Computed values

- gas-phase oxidative addition Rh(C2H4)Cp + H2O → RhH(C2H4)Cp(OH): ωB97X-D3(BJ) Hirshfeld charge on the Rh in the first reactant 0.31 e, O-H distance (reacting bond in the second reactant) 0.96 Å, O-H Mayer bond order (reacting bond in the second reactant) 1.00, Hirshfeld charge on the O in the second reactant -0.33 e
- gas-phase oxidative addition RhCp(CO) + H2 → RhH2Cp(CO): ωB97X-D3(BJ) Hirshfeld charge on the Rh in the first reactant 0.22 e, H-H distance (reacting bond in the second reactant) 0.76 Å, H-H Mayer bond order (reacting bond in the second reactant) 1.00
- oxidative addition RhCl(PF3)(g) + HI(g) → RhHClI(PF3)(g): ωB97X-D3(BJ) Hirshfeld charge on the Rh in the first reactant 0.35 e, I-H distance (reacting bond in the second reactant) 1.61 Å, I-H Mayer bond order (reacting bond in the second reactant) 0.99, Hirshfeld charge on the I in the second reactant -0.06 e
- oxidative addition RhCl(PF3)2(g) + HI(g) → RhHClI(PF3)2(g): ωB97X-D3(BJ) Hirshfeld charge on the Rh in the first reactant 0.13 e, I-H distance (reacting bond in the second reactant) 1.61 Å, I-H Mayer bond order (reacting bond in the second reactant) 0.99, Hirshfeld charge on the I in the second reactant -0.06 e
- oxidative-addition channel of the gas-phase Rh(acac)(CO) + NH3 reaction leading to RhH(acac)(NH2)(CO), acac: acetylacetonate: ωB97X-D3(BJ) Hirshfeld charge on the Rh in the first reactant 0.26 e, N-H distance (reacting bond in the second reactant) 1.01 Å, N-H Mayer bond order (reacting bond in the second reactant) 1.00, Hirshfeld charge on the N in the second reactant -0.33 e
- gas-phase oxidative addition Rh(acac)(cod) + HI → RhH(acac)(cod)I, acac: acetylacetonate, cod: 1,5-cyclooctadiene: ωB97X-D3(BJ) Hirshfeld charge on the Rh in the first reactant 0.34 e, I-H distance (reacting bond in the second reactant) 1.61 Å, I-H Mayer bond order (reacting bond in the second reactant) 0.99, Hirshfeld charge on the I in the second reactant -0.06 e
- the gas-phase oxidative addition Rh(Me-amd)(CO) + HCl → RhH(Me-amd)Cl(CO), Me-amd: N,N'-dimethylacetamidinate: ωB97X-D3(BJ) Hirshfeld charge on the Rh in the first reactant 0.21 e, Cl-H distance (reacting bond in the second reactant) 1.28 Å, Cl-H Mayer bond order (reacting bond in the second reactant) 0.99, Hirshfeld charge on the Cl in the second reactant -0.13 e
- oxidative addition RhCl(CO)2(g) + CH3CH2I(g) → Rh(C2H5)ClI(CO)2(g): ωB97X-D3(BJ) Hirshfeld charge on the Rh in the first reactant 0.27 e, C-I distance (reacting bond in the second reactant) 2.13 Å, C-I Mayer bond order (reacting bond in the second reactant) 1.03, Hirshfeld charge on the C at the reaction site in the second reactant -0.08 e